Formula	Method	Remark	Dissociation energy at 0 K [eV]
the gas-phase dissociation YCl2(NHMe)⁻ → YCl2 + NHMe⁻	ωB97M-V//ωB97X-D3(BJ)	not checked against measurements	4.56